m-hafnium oxide, Mg–Cu complex (Mg_Hf–Cu_i), charge -3, atom: O with 1 Cu at 2.01 Å, 2 Hf at 2.07 to 2.09 Å, 1 Mg at 2.09 Å and 1 O at 2.54 Å, 2.0 Å from the defect / r²SCAN / O Bader charge q (ground state) -1.31 e / change in O Bader charge relative to the perfect crystal -0.01 e
4H-SiC(0001) (top Si atoms each bonded to one H) after replacing 12.2 H/nm² with Br, 0.98 nm² surface cell / r2SCAN+rVV10 (remark: a rebuilt layer, which a real surface needn't reach; on the hexagonally stacked one of this polytype's two terraces; this method missed its lab check on level shifts) / highest occupied state of the slab's upper half relative to the vacuum level -4.15 eV / conduction band edge of the slab's upper half on the absolute (vacuum) scale -3.98 eV
the reaction MoH2Cp2* → MoHCp2* + H* on Mo(111) / r2SCAN+rVV10//rev-vdW-DF2 (remark: the same calculation in rev-vdW-DF2 missed its lab check; an adsorbate's ring lies on the surface, and has nearly left its metal; it probably has a faster way to split) / energy barrier for the surface reaction from the adsorbed initial state 0.01 eV
bare W(110) slab, surface W atom (bonded to 10 W, and to O and C of the adsorbate; 0.1 Å above the adsorbate-free surface's top heavy atom; one of 2 alike) beside intact adsorbed RuCpEt(CO)2, areal coverage of 0.88 per square nanometer / r2SCAN on r2SCAN+rVV10 geometries / ground-state QTAIM charge of W 0.42 e / Bader charge of W with the core hole (hole charge included) -0.17 e
boron nitride in F-43m, Pt interstitial defect / DD-RSH-CAM / Pt–B nearest-neighbour bond length for charge +2 1.90 Å
clean Cu2O(111) surface, surface O atom (bonded to H and 3 Cu; 0.1 Å below the adsorbate-free surface's top heavy atom) beside reacted HF (split into F (on Cu) and H (on O)), areal coverage of 0.81 per square nanometer / r2SCAN ΔSCF on r2SCAN+rVV10 geometries (remark: its lab check passed, but had no case like this; another termination may be more stable; the surface is metastable, as it has a lower form; includes a rearrangement of the slab; other products may be lower) / O 1s core-level binding energy (CLBE, from the surface's pre-adsorption vacuum level, aligned to one measured peak) 537.92 eV / O 1s core-level shift with respect to the substrate line 2.19 eV / initial-state O 1s chemical shift referenced to the substrate signal 1.00 eV / relaxation contribution to the O 1s chemical shift with respect to the substrate peak 1.19 eV
the reaction Al(CH3)2Cl* → Al(CH3)2* + Cl* on Al-terminated Al3Ti(110) precovered with 8.6 CH3 per nm², 1.4 nm² cell / rev-vdW-DF2 (remark: this method missed its lab check on clean surfaces' barriers; the layer has a lower arrangement that the search missed; the saddle has no imaginary mode on a rigid slab; the surface itself rearranges; the layer rearranges into a lower form than its reference; the layer is metastable; a reactant or product has no intact minimum) / transition-state energy relative to the gas-phase reactant 2.34 eV
polar orthorhombic (Pca21) HfO2 with Gd on 6.25% of the cation sites and compensating vacancies on 1.56% of the O sites, (001) film at -1% biaxial strain, one quasi-random Hf30Gd2O63 cell, uniform polarization reversal through the tetragonal structure / r2SCAN+rVV10 (remark: the tetragonal structure is distorted) / mean anion travel with respect to the cation sublattice 0.548 Å / anion effective charge Z_eff averaged over its displacement -1.98 e
thermal ALD of Rh on Rh(100) using Rh(C2H4)2(acac) and Si2H6, doses: 10 Pa for 2 s then 100 Pa for 10 s, with 5 s purges, acac: acetylacetonate / a mean-field microkinetic model on optB88-vdW//rev-vdW-DF2 (worse than guessing on published processes) (remark: this model missed its lab check; the model has no sink for the precursor's carbon, so any that stays limits growth; no growth of Rh, with solid RhSi favoured; that may be false, as this functional puts deposition too far uphill) / net Rh loading per cycle at T = 100 °C 0.00 atoms/nm² / net Rh loading per cycle at T = 200 °C 0.00 atoms/nm² / net Rh loading per cycle at T = 300 °C 0.00 atoms/nm² / net Rh loading per cycle at T = 400 °C 0.00 atoms/nm²
Si2N2O in Cmc21, Bi on Si's site, in its lowest form at each charge / r²SCAN (remark: not checked against measurements) / relaxation volume ΔV_rel of the 0 charge state 14.2 Å³
palladium monosilicide in Pnma, free-standing 1.68 nm thick (100) film, atomic layers: 24, termination: Si on Pd (both faces), unrelaxed first interlayer spacing: 0.97 Å, temperature: 300 K, current direction: [001] / RPBE on rescaled r2SCAN geometries (remark: not checked against measurements) / width-normalized ballistic conductance 6.94 G₀/nm / specific ballistic conductance Gb/A 0.317 ×10¹⁵ S/m² / ballistic conductance per area normalized to the bulk value 0.717 / fraction of bulk conductivity at the same constant scattering time 0.425
amorphous In-Ga mixed oxide with a molar In-to-Ga ratio of 2:1, O atom (bonded to 3 In and 1 Ga at 1.91 to 2.63 Å), quenched sample no. 8, free of defects / LAK on r2SCAN geometries (remark: such values missed their lab check; a learned potential made the glass) / ¹⁷O C_Q 3.36 MHz